Simulation summary

Task: estimate the r²SCAN+rVV10 with HSE06 band edges result for a H vacancy in Li(NH3)BH4 (lithium borohydride monoammoniate) (Pnma) (direct coordinates 0.26 0.25 0.95, Wyckoff symbol 4c).
Answer: emission linewidth at 300 K for hole capture by the 0 charge state 0.98 eV

Q: What does r²SCAN give for a dilute Ba solute in MnP-type NiSi (Pnma) (remark: it replaces Si; with a chemical potential of -0.31 eV for the replaced atom)?
A: The enthalpy of dissolution of the solute from its elemental form is 4.43 eV.

Q: What does r²SCAN+rVV10 give for a neutral In vacancy in chalcopyrite InAlAs2 (I-42d) (In-rich)?
A: The ΔEf is 4.22 eV.

Task: estimate the r²SCAN result for the (001) face of Ca5Ag2Ga (I4/mcm) (outermost layer 2 Ca, subsurface CaAg2).
Answer: WF 2.82 eV

Q: What does r²SCAN give for the (100) face of LaPtO3 (Pbcm) (outermost layer LaO2, subsurface O)?
A: The surface energy is 0.78 J m-2.

Q: What does r²SCAN give for dilute O incorporated on the C sublattice in tetragonal yttrium dicarbide (I4/mmm) (remark: with a chemical potential of 0.0 eV for the replaced atom)?
A: The enthalpy of dissolution of the solute from its elemental form is -2.39 eV.

Task: estimate the r²SCAN with HSE06 band edges result for an interstitial H atom in chalcopyrite magnesium silicon phosphide.
Answer: (+/-) charge transition level above the VBM 1.55 eV and (+/-) charge transition level below the CBM 0.45 eV

Task: estimate the r²SCAN result for a hole trapped by its own lattice distortion in Mg2ZnO3 (Cmc21).
Answer: polaron binding energy 0.38 eV, energy level above the valence band maximum 0.98 eV and lattice distortion energy 0.60 eV

Q: What does r²SCAN with HSE06 band edges give for F on O's site in Ba2BiSbO6 (C2/m) (site 8j at 0.03 0.27 0.3, in the growth that favours it most)?
A: The defect formation energy at the valence band maximum (q = +1) is -0.60 eV and the defect formation energy at the valence band maximum (q = -1) is 4.30 eV.

Q: What does r²SCAN give for the (101) face of SrMgO2 (Pnma) (outermost layer Mg, subsurface O)?
A: The surface energy is 1.04 J m-2.

Q: What does r²SCAN with HSE06 band edges give for Be incorporated on the B sublattice in Na3BP2 (P21/c) (remark: further charges may be stable)?
A: The (0/-) charge transition level above the VBM is 0.73 eV and the (0/-) charge transition level below the CBM is 1.88 eV.

Task: estimate the HSE result for Si incorporated on the Hf sublattice complexed with N incorporated on the O sublattice in m-hafnium oxide.
Answer: metastable (2+/+) charge transition level above the VBM 2.20 eV, metastable (2+/+) charge transition level below the CBM 3.49 eV, metastable (+/0) charge transition level above the VBM 2.42 eV, metastable (+/0) charge transition level below the CBM 3.26 eV, metastable (0/-) charge transition level above the VBM 1.89 eV and metastable (0/-) charge transition level below the CBM 3.80 eV

Task: estimate the HSE result for O incorporated on the N sublattice complexed with O incorporated on the N sublattice in wurtzite aluminum nitride (P63mc) (remark: shallow levels aren't counted).
Answer: most positive stable net charge 2 e and lowest stable charge state -2 e

Q: What does HSE give for substitutional As complexed with substitutional As in alpha-germanium (remark: shallow levels aren't counted)?
A: The most positive stable net charge is 2 e and the lowest stable charge state is 0 e.

Q: What does r²SCAN give for the (0001) face of Zr2V3Ru (P63/mmc) (outermost layer half a layer of Ru, subsurface Zr)?
A: The outward displacement of the outermost Ru atoms relative to the slab centre is -0.26 angstrom.

Task: estimate the r²SCAN+rVV10 result for a random alloy of Cu0.5Ag0.5AlTe2 (I-42d).
Answer: mean first-shell distance R for Cu–Te pairs 2.58 angstrom and mean first-shell distance R for Ag–Te pairs 2.76 angstrom

Q: What does r²SCAN with HSE06 band edges give for antisite Si on the N sublattice in Ba5Si2N6 (P212121) (Wyckoff position 4a at (0.14, 0.56, 0.56), chemical potentials set by the host's decomposition phases) (remark: further charges may be stable)?
A: The ΔHf (EF = E_VBM + Eg/2) is 5.96 eV.

Q: What does r²SCAN give for MnRuO4 (I41md)?
A: The mean atomic volume is 9.9 Å^3/atom.

Task: estimate the r²SCAN+rVV10 result for TlIn2Sn2Cl7 (C2/m).
Answer: closest Sn–Cl contact distance 2.61 angstrom, closest In–Cl contact distance 2.78 angstrom and closest Tl–Cl contact distance 3.26 angstrom

Q: What does r²SCAN+rVV10 with HSE06 band edges give for Mo incorporated on the Ta sublattice in TaI2Cl3 (P-1)?
A: The emission linewidth at 300 K for hole capture by the -1 charge state is 0.28 eV.

Task: estimate the r²SCAN with HSE06 band edges result for antisite Si on the Zn sublattice in wurtz-kesterite copper zinc silicon sulfide (defect formation energy minimized over growth conditions) (remark: further charges may be stable).
Answer: defect formation energy at the valence band maximum (q = +2) -0.33 eV, defect formation energy at the valence band maximum (q = +1) 0.97 eV, defect formation energy at the valence band maximum (q = 0) 2.19 eV, defect formation energy at the valence band maximum (q = -1) 4.88 eV, defect formation energy at the valence band maximum (q = -2) 7.22 eV and defect formation energy at the valence band maximum (q = -3) 9.98 eV

Q: What does r²SCAN with HSE06 band edges give for Ti on C's site in Si2(CN2)N2 (Aea2)?
A: The (-/2-) charge transition level above the VBM is 4.39 eV, the (-/2-) charge transition level below the CBM is 1.39 eV, the (2-/3-) charge transition level above the VBM is 5.26 eV, the (2-/3-) charge transition level below the CBM is 0.52 eV, the (3-/4-) charge transition level above the VBM is 5.45 eV and the (3-/4-) charge transition level below the CBM is 0.33 eV.

Q: What does r²SCAN+rVV10 with HSE06 band edges give for F incorporated on the O sublattice in ZrMo2O8 (zirconium molybdate) (C2/m) (lattice site 4i, frac. coords [0.39, 0, 0.63]) (remark: further charges may be stable)?
A: The (+/0) charge transition level above the VBM is 3.01 eV and the (+/0) charge transition level below the CBM is 1.28 eV.

Q: What does r²SCAN with HSE06 band edges give for Al on Mg's site in MgZnS2 (Pmc21) (in the growth that favours it most)?
A: The defect formation energy at the valence band maximum (q = +1) is -2.43 eV, the defect formation energy at the valence band maximum (q = 0) is 1.39 eV and the defect formation energy at the valence band maximum (q = -1) is 5.23 eV.